Computed values

rev-vdW-DF2//r²SCAN+rVV10 run on α-cristobalite SiO2(101) with 4.9 Si-H per nm², etch step (*O)3SiH + HF(g) + H2O(g) → (*O)3SiF + H2(g) + H2O(g) (HF replacing H, with H2O as the proton's relay), 1.63 nm² cell (remark: not checked against measurements) finished: pre-reaction coadsorption energy of the two molecules (negative values indicate binding) = -0.76 eV, E_rxn (non-interacting products minus non-interacting reactants) = -1.37 eV, reaction energy from separated reactants to adsorbed products = -1.59 eV, ΔE_des for removal of both gas-phase products = 0.22 eV
RPBE on rescaled rev-vdW-DF2 geometries run on substitutional Ag at a site 4.6 Å below the Ta(110) surface (remark: the same calculation in rev-vdW-DF2 missed its lab check on pure metals) finished: substitutional formation energy E_form (Ag supplied by solid silver, Ta removed to solid tantalum) = 0.77 eV
HSE run on Si-I, Ga–In defect pair (GaSi–InSi), in its lowest form at each charge finished: (0/1-) defect level above the top of the valence band = 0.67 eV, rate of change with pressure of E_T − E_V for the (0/-1) level = -8 meV/GPa, d[E_C − ε(0/-1)]/dP = -10 meV/GPa
PBEsol (partly with r²SCAN force constants) + T-matrix and Boltzmann transport run on periclase (MgO), La at the Mg position (LaMg), charge +1, no free-carrier scattering, 1e20 defects/cm³ (remark: the same calculation in r2SCAN missed its lab check on dopants that give free carriers; the defect's scattering is probably a little low) finished: lattice thermal conductivity κ_L at 200 K = 46.7 W m-1 K-1, lattice thermal conductivity κ_L at 400 K = 27.3 W m-1 K-1, lattice thermal conductivity κ_L at 600 K = 18.8 W m-1 K-1
transition-state theory on ωB97M-V//r²SCAN+rVV10 run on amorphous HfO2 with 6.7 OH per nm², reaction O-H* + HfCp2Me2 → O-Hf(C5H5)Me2* + CpH (HfCp2Me2 = bis(cyclopentadienyl)dimethylhafnium), 1.19 nm² cell, gas at 10 Pa (remark: r2SCAN+rVV10 missed its lab check on sticking probabilities; one patch of a glass that a learned potential made; with estimated vibrations) finished: log10(r_net / s⁻¹) per site at 150 °C, competing reactions neglected = -4.8, log10(r_net / s⁻¹) per site at 250 °C, competing reactions neglected = -3.8, log10(r_net / s⁻¹) per site at 350 °C, competing reactions neglected = -3.6, log10(r_net / s⁻¹) per site at 450 °C, competing reactions neglected = -3.4
r²SCAN run on amorphous InGaZnO4, O atom (bonded to 4 Zn; 3.64 Å from the defect) at interstitial H (charge -1; as H on metal; nearest metals Zn at 1.8 Å, In at 1.8 Å, In at 2.6 Å, In at 3.2 Å and Ga at 3.3 Å) (remark: such values missed their lab check; a learned potential made the glass; usually not the lowest form at this charge; includes a lasting rearrangement of the glass) finished: ¹⁷O QCC (C_Q) = 3.04 MHz, EFG asymmetry parameter η = 0.39
r²SCAN run on Ga2O3 in the amorphous phase, O atom (bonded to 3 Ga; 2.79 Å from the defect) at interstitial H (charge +1; as a hydroxyl; nearest metals Ga at 2.3 Å, Ga at 2.6 Å, Ga at 2.7 Å, Ga at 2.8 Å and Ga at 2.9 Å) (remark: such values missed their lab check; a learned potential made the glass; includes a lasting rearrangement of the glass) finished: ¹⁷O QCC (C_Q) = 4.98 MHz, EFG asymmetry parameter η = 0.35
r²SCAN+rVV10 on rescaled r²SCAN geometries run on RuSi (No. 221), F_{i} migration (remark: not checked against measurements) finished: migration energy for three-dimensional diffusion excluding zero-point energy = 0.73 eV, 3D diffusion barrier with r2SCAN zero-point correction = 0.70 eV